With HSE06 ΔSCF on r2SCAN+rVV10 geometries, we obtain for a surface Hf atom (bonded to 6 O, and to N of the adsorbate; 1.5 Å below the adsorbate-free surface's top heavy atom) beside the adsorbed product of the step O-H* + Ta(NMe2)5 → O-Ta(NMe2)4* + HNMe2 on hydroxylated monoclinic HfO₂(1̄11) surface (2.3 terminal OH/nm², 2.3 bridging OH/nm²) (coverage 0.76 per nm²) (remark: its lab check passed, but had no case like this; its calibration, in a metal, may not carry over; the product may have lower forms; less sure for a transition metal in a compound) a core-level Hf 4f7/2 binding energy (from the vacuum level of the adsorbate-free surface, calibrated to one measured line) of 21.34 eV.